Computed values

With r2SCAN+rVV10 shifted to the HSE06 gap, we obtain for SrIn2Se4 (space group Fddd) an a-axis refractive index at 589 nm of 2.91, a refractive index nb at 589 nm of 2.60 and a n (E ∥ c, λ = 589 nm) of 2.62.